DFT results

[HSE06] Ga₂Al₃BN₂As₄ [No. 8]: electronic DOS in a window of about ±0.4 eV centered on the Fermi energy = 0.042 states/eV per atom
[TM] CsLaSTe [No. 160]: formation energy from the elements = -1.75 eV atom⁻¹